{"compound": "MgO", "space_group": "Fm-3m", "system": "Cu on Mg's site, net spin 1 μB at charge 0 and 0 μB at charge -1", "method": "DD-r2SCAN", "transition level above valence band (0/-1) [eV]": 5.23, "transition level below conduction band (0/-1) [eV]": 3.39}